DFT results

crystal  case  method  electron affinity [eV]
Mo1 S2  sheet, ε_biax = +1% in plane  GGA-PBE  4.41